Calculated properties

the (10-16) LaY<sub>3</sub>Se<sub>4</sub> surface in P6<sub>3</sub>/mmc, hexagonal was studied in r2SCAN+rVV10 (remark: perhaps lowered by a distortion), where its surface energy σ equals 0.94 J m-2. TiNbTe<sub>4</sub> in Cmcm, orthorhombic was studied in r2SCAN+D4, where its E<sub>f</sub> equals -0.65 eV per atom. Ti2Mo2MnAlSi2 in I4/m was studied in r²SCAN, where its density equals 6.10 g/cm^3, its ΔE vs. competing phases equals 90 meV atom⁻¹, its cohesive energy (E<sub>coh</sub>) equals 5.08 eV per atom and its DOS at E<sub>F</sub> equals 0.56 per eV per atom. the (102) β-mercurous molybdate surface was studied in the study of adsorption in HSE06 (starting from r2SCAN+rVV10's structures), where its HSE06 adsorption energy of CO equals -0.06 eV. Within r2SCAN+U+rVV10, Ni(HNO<sub>3</sub>)(NO<sub>3</sub>)<sub>2</sub> in Pc, monoclinic is found to have a density of 2.61 g/cm^3 and a ΔE vs. competing phases of 16 meV atom⁻¹. Dy<sub>15</sub>AsO<sub>24</sub> in P1, triclinic was studied in r²SCAN, where its K<sub>0</sub> equals 134 GPa. the (001) Na<sub>2</sub>Dy<sub>2</sub>Cu<sub>4</sub>Sc<sub>2</sub>S<sub>9</sub> surface in C2/m, monoclinic (different surface termination) was studied in r²SCAN, where its surface energy σ equals 0.54 J m-2. the (221) Ti<sub>2</sub>FeCo<sub>3</sub>Sn<sub>2</sub> surface in Pn-3m, cubic was studied in r²SCAN, where its surface energy σ equals 2.16 J m-2. Within r2SCAN+rVV10, Sr<sub>24</sub>As<sub>28</sub>Te<sub>27</sub> in Pm, monoclinic is found to have a total magnetic moment per atom of 0.00 μ_B/atom. Within r²SCAN, strontium dicarbide-II is found to have a density of 3.21 g/cm^3, a ΔE vs. competing phases of 7 meV atom⁻¹ and a cohesive energy (E<sub>coh</sub>) of 5.82 eV per atom. When SrC2 (tetragonal, I4/mmm) is measured, the density is 3.2 g/cm³. Within r²SCAN, Ti<sub>2</sub>(SO<sub>4</sub>)(OH)<sub>6</sub> in C2/c, monoclinic is found to have a total magnetic moment per atom of 0.00 μ_B/atom. Rb<sub>2</sub>Y<sub>3</sub>BO<sub>4</sub>N<sub>2</sub> in R-3m, rhombohedral was studied in r2SCAN0, where its calculated smallest direct gap equals 5.34 eV, its density equals 4.70 g/cm^3 and its ΔE vs. competing phases equals 36 meV atom⁻¹. Ba2ZrNbO6 in R3 was studied in r²SCAN, where its density equals 6.10 g/cm^3, its ΔE vs. competing phases equals 76 meV atom⁻¹ and its cohesive energy (E<sub>coh</sub>) equals 6.60 eV per atom. Within r²SCAN, the (111) surface of HfAuAl in F-43m (remark: may be polar) is found to have a surface energy σ of 1.69 J m-2. Within HSE06 with spin-orbit coupling, Si<sub>15</sub>As<sub>16</sub>P<sub>2</sub>S<sub>15</sub> in P1, triclinic is found to have an E<sub>g</sub>(HSE06) − E<sub>g</sub>(HSE06+SOC) of 0.00 eV. the (001) LaGa<sub>5</sub>Pb surface in P4/nmm, tetragonal was studied in GGA-PBEsol, where its work function φ equals 3.73 eV. BaTiN2 in Pbca, No. 61 was studied in r2SCAN+rVV10, where its volume per atom equals 16.8 A^3/atom. Within r2SCAN+U, the (001) Sr<sub>2</sub>CuNi<sub>2</sub>V<sub>3</sub>O<sub>12</sub> surface in C2/c, monoclinic (on: cation) (remark: with the H2O split) is found to have a H<sub>2</sub>O adsorption energy at a metal or metalloid cation site of -2.66 eV and a relative energy of adsorption ΔE<sub>ad</sub>(CO) − ΔE<sub>ad</sub>(H<sub>2</sub>O) at a surface metal or metalloid ion of 1.20 eV. MgNiO3 in R3c was studied in r2SCAN+U, where its E<sub>f</sub> equals -1.56 eV per atom. CaPb<sub>2</sub>S<sub>3</sub> in Immm, orthorhombic was studied in r2SCAN+rVV10, where its modulus of elasticity in shear equals 34 GPa and its tensile modulus equals 85 GPa. Within r²SCAN, AgAuTeS<sub>3</sub> in P2<sub>1</sub>/m, monoclinic is found to have a volume per atom of 23.3 A^3/atom. Interstitial H in Cu3PSe3S in Pmn21 was studied in r2SCAN, against HSE06's band edges, where its donor depth below E<sub>c</sub> equals 0.73 eV, its acceptor ionization energy ΔE<sub>A</sub> from the valence band edge equals 0.64 eV, its depth of the defect's deepest level from the nearer band edge equals 0.64 eV and its H⁺ interstitial formation energy at the valence band edge equals 1.24 eV. Within r²SCAN, GdLuAl<sub>2</sub>O<sub>6</sub> in Pmn2<sub>1</sub>, orthorhombic is found to have a modulus of elasticity in shear of 124 GPa and a tensile modulus of 311 GPa. Ca2Sc2O5 in R-3m was studied in HSE, where its calculated energy gap equals 5.00 eV.